Compound & Space group & Method & Magnetic moment [μB/atom] \\
\hline
W4Na3O12 & Im-3 & DFT (r2SCAN) & 0.00 \\